Simulation summary

When ScInAl2O6 (R3) (-2% biaxial strain in the (11-20) plane) is calculated with TPSS, the computed energy band gap is 3.6 eV.

When Al7Ga2P3As6 (Cm) (-3% uniaxial strain along [100]) is calculated with DFT (PBEsol), the CBM effective mass is 0.34 m₀.

When Ba2LaTaO6 (R-3) (+1.5% biaxial strain in the (0001) plane) is calculated with DFT (r2SCAN), the min. optical phonon freq. at Γ (imag. as negative) is 62.76 1/cm.

We ran LDA (VWN) on MoSn₃S₂Se₆ (P3m1) and found that its near-Fermi-level density of states (DOS, window half-width ≈ 0.4 eV) is 0.428 states/eV per atom.